Computed values

## a-InGaZnO4, In atom (bonded to 5 O and 1 H; to 6 O without the defect; 1.85 Å from the defect) at interstitial H (charge -1; as H on metal; nearest metals Zn at 1.7 Å, In at 1.8 Å, Ga at 2.9 Å, Zn at 3.0 Å and In at 3.2 Å)
r²SCAN results
remark: not checked against measurements; a learned potential made the glass; usually not the lowest form at this charge; includes a lasting rearrangement of the glass; without the cell's charged background, about 0.2 eV higher per unit of positive charge; with the core hole its sign may differ
initial-state In 1s binding-energy shift (relative to its element's mean in the defect-free film): -0.25 eV
initial-state In 1s binding-energy shift (relative to the same atom without the defect): -0.21 eV

## α-cristobalite SiO2(101) with 4.9 single silanols per nm², band of the Hf-N stretch of NH bonded to Hf and N (mixed with the skeletal bend at NH bonded to Hf and N; one mode per cell) at the reacting site after the step O-HfCl3* + N2H4 → O-HfCl2(NHNH2)* + HCl (earlier: HfCl4 binds at O-H and loses Cl as HCl), 1.6 nm² cell
r²SCAN+rVV10 results
remark: the product may have lower forms
mean length of the stretching bonds: 2.074 Å
Cartesian force constant between the bond's two atoms (along the bond): 14.3 eV/Å²
share of the named motion in the band: 55 %

## a free-standing (001) film of 6 cation layers cut from polar orthorhombic (Pca21) HfO2, polar axis c, at -3% biaxial strain, with 1 × (OH⁻ added on the positive face and H⁺ added on the negative face) per 25 Å² cell
r²SCAN on r²SCAN+rVV10 geometries results
remark: not checked against measurements; rough, as the bare film leaves this phase
energy change from the bare film (per pair of charges put on the faces, taking up H2O, negative if favorable): -0.609 eV

## clean Ru(0001), C atom (in CH3; bonded to 3 H, and to 3 Ru of the surface) of reacted SiMe3(NHSiMe3) (split into C5H16NSi2 (on Ru) and CH3 (on Ru)), surface coverage 0.99 nm⁻²
RPBE ΔSCF on r²SCAN+rVV10 geometries results
remark: its lab check passed, but had no case like this; other products may be lower
core-level C 1s binding energy (from the Fermi level, calibrated to one measured line): 284.58 eV